Calculated properties

Interstitial H in Sc3Ni2In4 (P-6) was studied in BEEF-vdW, where its change in total magnetic moment of the cell on adding one H atom equals 0.00 μB.
Within r2SCAN, hydrogen in an interstitial position in V₄C₃ (Cmmm) is found to have a change in total magnetic moment of the cell on adding one H atom of 0.00 μB.